First-principles data

## thermal ALD of Rh on Rh(111) using Rh(acac)(cod) and HCHO, doses: 10 Pa for 2 s then 100 Pa for 10 s, with 5 s purges, acac: acetylacetonate, cod: 1,5-cyclooctadiene
a mean-field microkinetic model on rev-vdW-DF2 (worse than guessing on published processes) results
remark: this model missed its lab check; the model has no sink for the precursor's carbon, so any that stays limits growth; no growth of Rh, with solid C favoured; that may be false, as this functional puts deposition too far uphill
net GPC (Rh, 100 °C): 0.00 atoms/nm²
net GPC (Rh, 200 °C): 0.00 atoms/nm²
net GPC (Rh, 300 °C): 0.00 atoms/nm²
net GPC (Rh, 400 °C): 0.00 atoms/nm²